Crystal; Symmetry; Functional; Remark; Result
B2 NiMn; Pm-3m; v2-sregTM; -; magnetization M 2.23 μB per atom
tetragonal Ta8Co; I4/mmm; EAM (force field); without LO-TO splitting; highest phonon wavenumber at q = 0 (without LO–TO splitting) 165 cm-1
Mo2GeSe6; C2/m; rev-vdW-DF2; -; density of states N(E) averaged over approximately EF ± 0.2 eV 0.304 states/eV per atom
rhombohedral Li3VSSe3; R3m; r²SCAN0; -; volume per atom 28.3 Å3/atom